Calculated properties

We ran RPBE//rev-vdW-DF2 on the reaction Ru(CH2CHCHCH2)(PhEt)(g) + 4 HCHO(g) → Ru(s) + 6 C2H2(g) + 4 CO(g) + 6 H2(g) (PhEt: ethylbenzene) (remark: this method missed its lab check, putting depositions too far uphill) and found that its electronic energy change of the reaction, ΔE is 13.99 eV, its Gibbs free energy of reaction at 200 °C and 1 bar partial pressure of each gas is 4.67 eV, its Gibbs free energy of reaction at 300 °C and 1 bar partial pressure of each gas is 3.07 eV and its Gibbs free energy of reaction at 400 °C and 1 bar partial pressure of each gas is 1.45 eV.
We ran RPBE//rev-vdW-DF2 on the reaction Hf(CH3)2Cp2(g) + SiH4(g) → HfSi(s) + 2 CpH(g) + 1/2 C2H4(g) + H2(g) + CH4(g) (remark: this method missed its lab check, putting depositions too far uphill) and found that its electronic energy change of the reaction, ΔE is -0.03 eV, its Gibbs free energy of reaction at 200 °C and 1 bar partial pressure of each gas is -1.58 eV, its Gibbs free energy of reaction at 300 °C and 1 bar partial pressure of each gas is -1.91 eV and its Gibbs free energy of reaction at 400 °C and 1 bar partial pressure of each gas is -2.23 eV.
We ran RPBE//rev-vdW-DF2 on the reaction Ni(iPr-amd)2(g) + 3 Al(N(CH3)2)3(g) → NiAl3(s) + HiPr-amd(g) + CH3CHCH2(g) + 9 CH3NCH2(g) + CH3CCH(g) + CH3CN(g) + 9/2 H2(g) + NH3(g) (HiPr-amd: N,N'-diisopropylacetamidine, iPr-amd: N,N'-diisopropylacetamidinate) (remark: this method missed its lab check, putting depositions too far uphill) and found that its electronic energy change of the reaction, ΔE is 10.12 eV, its Gibbs free energy of reaction at 200 °C and 1 bar partial pressure of each gas is -2.70 eV, its Gibbs free energy of reaction at 300 °C and 1 bar partial pressure of each gas is -4.97 eV and its Gibbs free energy of reaction at 400 °C and 1 bar partial pressure of each gas is -7.25 eV.
We ran optB88-vdW//rev-vdW-DF2 on the reaction Ni(EtCp)2(g) + 5/2 (CH3)3CNH2(g) → Ni(s) + 43/4 C2H4(g) + 5/2 HCN(g) (remark: this method missed its lab check, putting depositions too far uphill) and found that its electronic energy change of the reaction, ΔE is 11.08 eV, its Gibbs free energy of reaction at 200 °C and 1 bar partial pressure of each gas is 2.50 eV, its Gibbs free energy of reaction at 300 °C and 1 bar partial pressure of each gas is 0.93 eV and its Gibbs free energy of reaction at 400 °C and 1 bar partial pressure of each gas is -0.63 eV.
When the reaction CoCp(CO)2(g) + 2/3 Si3H8(g) → CoSi2(s) + CpH(g) + 2 CO(g) + 13/6 H2(g) is calculated with RPBE//rev-vdW-DF2 (remark: this method missed its lab check, putting depositions too far uphill), the electronic energy change of the reaction, ΔE is 0.10 eV, the Gibbs free energy of reaction at 200 °C and 1 bar partial pressure of each gas is -2.00 eV, the Gibbs free energy of reaction at 300 °C and 1 bar partial pressure of each gas is -2.41 eV and the Gibbs free energy of reaction at 400 °C and 1 bar partial pressure of each gas is -2.80 eV.
We ran RPBE//rev-vdW-DF2 on the reaction Al(CH3)3(g) + 1/4 [CuCl]4(g) → Cu(s) + Al(CH3)2Cl(g) + CH3(g) (remark: this method missed its lab check, putting depositions too far uphill) and found that its electronic energy change of the reaction, ΔE is 0.59 eV, its Gibbs free energy of reaction at 200 °C and 1 bar partial pressure of each gas is 0.06 eV, its Gibbs free energy of reaction at 300 °C and 1 bar partial pressure of each gas is -0.04 eV and its Gibbs free energy of reaction at 400 °C and 1 bar partial pressure of each gas is -0.13 eV.
When the formation of solid Ti5Si3 via 5 TiCl4(g) + 16 SiH2Cl2(g) → Ti5Si3(s) + 13 SiCl4(g) + 16 H2(g) is calculated with r²SCAN+rVV10//rev-vdW-DF2 (remark: this method missed its lab check, putting depositions too far uphill), the electronic energy change of the reaction, ΔE is 1.45 eV, the Gibbs free energy of reaction at 200 °C and 1 bar partial pressure of each gas is -0.99 eV, the Gibbs free energy of reaction at 300 °C and 1 bar partial pressure of each gas is -1.38 eV and the Gibbs free energy of reaction at 400 °C and 1 bar partial pressure of each gas is -1.79 eV.
We ran r²SCAN+rVV10//rev-vdW-DF2 on the overall reaction MoCl4(g) + 8 SiH2I2(g) = MoSi2(s) + 4 SiI4(g) + 2 SiCl2(g) + 8 H2(g) (remark: this method missed its lab check, putting depositions too far uphill) and found that its electronic energy change of the reaction, ΔE is -0.63 eV, its Gibbs free energy of reaction at 200 °C and 1 bar partial pressure of each gas is -2.89 eV, its Gibbs free energy of reaction at 300 °C and 1 bar partial pressure of each gas is -3.29 eV and its Gibbs free energy of reaction at 400 °C and 1 bar partial pressure of each gas is -3.71 eV.
We ran RPBE//rev-vdW-DF2 on the reaction Cu(acac)2(g) + Al(CH3)3(g) + 5/2 H2(g) → CuAl(s) + 2 CH3C(O)CHCCH2(g) + 3 CH4(g) + 2 H2O(g) (acac: acetylacetonate) (remark: this method missed its lab check, putting depositions too far uphill) and found that its electronic energy change of the reaction, ΔE is -0.42 eV, its Gibbs free energy of reaction at 200 °C and 1 bar partial pressure of each gas is -2.13 eV, its Gibbs free energy of reaction at 300 °C and 1 bar partial pressure of each gas is -2.53 eV and its Gibbs free energy of reaction at 400 °C and 1 bar partial pressure of each gas is -2.91 eV.
When the reaction 4/3 Al(CH3CH(CH2)CH3)3(g) + 1/2 [RhCl(CO)2]2(g) → RhAl(s) + 1/3 AlCl3(g) + 4 CH3C(CH2)CH3(g) + 2 CO(g) + 2 H2(g) is calculated with rev-vdW-DF2 (remark: this method missed its lab check, putting depositions too far uphill), the electronic energy change of the reaction, ΔE is 1.29 eV, the Gibbs free energy of reaction at 200 °C and 1 bar partial pressure of each gas is -3.87 eV, the Gibbs free energy of reaction at 300 °C and 1 bar partial pressure of each gas is -4.80 eV and the Gibbs free energy of reaction at 400 °C and 1 bar partial pressure of each gas is -5.73 eV.
When the reaction NiCp2(g) + SiH2I2(g) → NiSi(s) + 2 CpH(g) + I2(g) is calculated with RPBE//rev-vdW-DF2 (remark: this method missed its lab check, putting depositions too far uphill), the electronic energy change of the reaction, ΔE is -0.59 eV, the Gibbs free energy of reaction at 200 °C and 1 bar partial pressure of each gas is -1.06 eV, the Gibbs free energy of reaction at 300 °C and 1 bar partial pressure of each gas is -1.18 eV and the Gibbs free energy of reaction at 400 °C and 1 bar partial pressure of each gas is -1.29 eV.
We ran rev-vdW-DF2 on the reaction Sc(Me-amd)3(g) + 13/2 SiCl4(g) → ScSi(s) + 11/2 SiCl2(g) + 3 C2H2(g) + 6 HCN(g) + 15 HCl(g) (Me-amd: N,N'-dimethylacetamidinate) (remark: this method missed its lab check, putting depositions too far uphill) and found that its electronic energy change of the reaction, ΔE is 40.31 eV, its Gibbs free energy of reaction at 200 °C and 1 bar partial pressure of each gas is 21.47 eV, its Gibbs free energy of reaction at 300 °C and 1 bar partial pressure of each gas is 18.08 eV and its Gibbs free energy of reaction at 400 °C and 1 bar partial pressure of each gas is 14.68 eV.
When the overall reaction 4 TiF4(g) + 6 SiH2I2(g) → TiSi2(s) + 3 TiI4(g) + 4 SiF4(g) + 6 H2(g) is calculated with r²SCAN+rVV10//rev-vdW-DF2 (remark: this method missed its lab check, putting depositions too far uphill), the electronic energy change of the reaction, ΔE is -6.28 eV, the Gibbs free energy of reaction at 200 °C and 1 bar partial pressure of each gas is -6.92 eV, the Gibbs free energy of reaction at 300 °C and 1 bar partial pressure of each gas is -7.04 eV and the Gibbs free energy of reaction at 400 °C and 1 bar partial pressure of each gas is -7.18 eV.
We ran optB88-vdW//rev-vdW-DF2 on the reaction 13 Al(C2H5)3(g) + 5 Ni(CH2CHCH2)2(g) → Ni5Al3(s) + 10 Al(CH2CHCH2)(C2H5)2(g) + 19/2 C2H4(g) + 19/2 C2H6(g) (remark: this method missed its lab check, putting depositions too far uphill) and found that its electronic energy change of the reaction, ΔE is -7.37 eV, its Gibbs free energy of reaction at 200 °C and 1 bar partial pressure of each gas is -13.68 eV, its Gibbs free energy of reaction at 300 °C and 1 bar partial pressure of each gas is -14.96 eV and its Gibbs free energy of reaction at 400 °C and 1 bar partial pressure of each gas is -16.18 eV.
We ran r²SCAN+rVV10//rev-vdW-DF2 on the reaction 19/2 HfSi(s) + HfCpCl3(g) → 19/4 HfSi2(s) + 5 HfC(s) + 3/4 HfCl4(g) + 5/2 H2(g) (remark: this method missed its lab check, putting depositions too far uphill) and found that its electronic energy change of the reaction, ΔE is -2.23 eV, its Gibbs free energy of reaction at 200 °C and 1 bar partial pressure of each gas is -4.13 eV, its Gibbs free energy of reaction at 300 °C and 1 bar partial pressure of each gas is -4.37 eV and its Gibbs free energy of reaction at 400 °C and 1 bar partial pressure of each gas is -4.62 eV.
When the reaction Co(acac)2(g) + 1.269 Al(CH3)3(g) → Co(s) + 1.269 Al(acac)(CH3)2(g) + 0.6538 CHCCHCO(g) + 0.4038 CO2(g) + 1.904 CH4(g) (acac: acetylacetonate) is calculated with RPBE//rev-vdW-DF2 (remark: this method missed its lab check, putting depositions too far uphill), the electronic energy change of the reaction, ΔE is -1.80 eV, the Gibbs free energy of reaction at 200 °C and 1 bar partial pressure of each gas is -3.22 eV, the Gibbs free energy of reaction at 300 °C and 1 bar partial pressure of each gas is -3.49 eV and the Gibbs free energy of reaction at 400 °C and 1 bar partial pressure of each gas is -3.76 eV.
We ran rev-vdW-DF2 on the overall reaction 5 Mo(CO)6(g) + 6 SiH2I2(g) → Mo5Si3(s) + 3 SiI4(g) + 30 CO(g) + 6 H2(g) (remark: this method missed its lab check, putting depositions too far uphill) and found that its electronic energy change of the reaction, ΔE is 21.75 eV, its Gibbs free energy of reaction at 200 °C and 1 bar partial pressure of each gas is 1.92 eV, its Gibbs free energy of reaction at 300 °C and 1 bar partial pressure of each gas is -1.83 eV and its Gibbs free energy of reaction at 400 °C and 1 bar partial pressure of each gas is -5.54 eV.
We ran optB88-vdW//rev-vdW-DF2 on the reaction 7/3 Al(C2H5)3(g) + RuCl4(g) → RuAl(s) + 4/3 AlCl3(g) + 7 C2H4(g) + 7/2 H2(g) (remark: this method missed its lab check, putting depositions too far uphill) and found that its electronic energy change of the reaction, ΔE is -0.90 eV, its Gibbs free energy of reaction at 200 °C and 1 bar partial pressure of each gas is -6.99 eV, its Gibbs free energy of reaction at 300 °C and 1 bar partial pressure of each gas is -8.06 eV and its Gibbs free energy of reaction at 400 °C and 1 bar partial pressure of each gas is -9.11 eV.
We ran r²SCAN+rVV10//rev-vdW-DF2 on the reaction 4 TiCpCl3(g) + SiHCl3(g) + H2(g) → TiSi(s) + 3 TiCl4(g) + 10 C2H2(g) + 3 HCl(g) (remark: this method missed its lab check, putting depositions too far uphill) and found that its electronic energy change of the reaction, ΔE is 28.39 eV, its Gibbs free energy of reaction at 200 °C and 1 bar partial pressure of each gas is 19.54 eV, its Gibbs free energy of reaction at 300 °C and 1 bar partial pressure of each gas is 17.91 eV and its Gibbs free energy of reaction at 400 °C and 1 bar partial pressure of each gas is 16.28 eV.
When the reaction Ti(C6H6)2(g) + (CH3)3CNH2(g) → TiN(s) + 2 C6H6(g) + CH3C(CH2)CH3(g) + 3/2 H2(g) is calculated with RPBE//rev-vdW-DF2 (remark: this method missed its lab check, putting depositions too far uphill), the electronic energy change of the reaction, ΔE is -2.33 eV, the Gibbs free energy of reaction at 200 °C and 1 bar partial pressure of each gas is -4.26 eV, the Gibbs free energy of reaction at 300 °C and 1 bar partial pressure of each gas is -4.59 eV and the Gibbs free energy of reaction at 400 °C and 1 bar partial pressure of each gas is -4.91 eV.
We ran optB88-vdW//rev-vdW-DF2 on the reaction 7 [Al(CH3)2Cl]2(g) + ZrI4(g) → ZrAl3(s) + 4 Al(CH3)2I(g) + 7 Al(CH3)Cl2(g) + 13 CH3(g) (remark: this method missed its lab check, putting depositions too far uphill) and found that its electronic energy change of the reaction, ΔE is 32.83 eV, its Gibbs free energy of reaction at 200 °C and 1 bar partial pressure of each gas is 19.34 eV, its Gibbs free energy of reaction at 300 °C and 1 bar partial pressure of each gas is 16.87 eV and its Gibbs free energy of reaction at 400 °C and 1 bar partial pressure of each gas is 14.43 eV.
We ran RPBE//rev-vdW-DF2 on the reaction 2 RuAl(s) + Al(CH3CH(CH2)CH3)3(g) → Ru2Al3(s) + 21/4 C(s) + 27/4 CH4(g) (remark: this method missed its lab check, putting depositions too far uphill) and found that its electronic energy change of the reaction, ΔE is -3.77 eV, its Gibbs free energy of reaction at 200 °C and 1 bar partial pressure of each gas is -7.59 eV, its Gibbs free energy of reaction at 300 °C and 1 bar partial pressure of each gas is -8.30 eV and its Gibbs free energy of reaction at 400 °C and 1 bar partial pressure of each gas is -8.98 eV.
We ran RPBE//rev-vdW-DF2 on the reaction Rh(EtCp)(cod)(g) + 9/2 CH3OH(g) → Rh(s) + 15/2 C2H4(g) + 9/2 HCHO(g) (cod: 1,5-cyclooctadiene) (remark: this method missed its lab check, putting depositions too far uphill) and found that its electronic energy change of the reaction, ΔE is 5.70 eV, its Gibbs free energy of reaction at 200 °C and 1 bar partial pressure of each gas is -0.48 eV, its Gibbs free energy of reaction at 300 °C and 1 bar partial pressure of each gas is -1.59 eV and its Gibbs free energy of reaction at 400 °C and 1 bar partial pressure of each gas is -2.68 eV.
When the reaction Ni(iPr-dad)2(g) + 3/4 [AlH(CH3)2]2(g) → NiAl(s) + 1/2 Al(CH3)3(g) + 4 CH3CH(CH3)NCH2(g) + 1/2 CH3CCH(g) (iPr-dad: 1,4-diisopropyl-1,4-diazabutadiene) is calculated with r²SCAN+rVV10//rev-vdW-DF2 (remark: this method missed its lab check, putting depositions too far uphill), the electronic energy change of the reaction, ΔE is 1.74 eV, the Gibbs free energy of reaction at 200 °C and 1 bar partial pressure of each gas is -1.17 eV, the Gibbs free energy of reaction at 300 °C and 1 bar partial pressure of each gas is -1.75 eV and the Gibbs free energy of reaction at 400 °C and 1 bar partial pressure of each gas is -2.32 eV.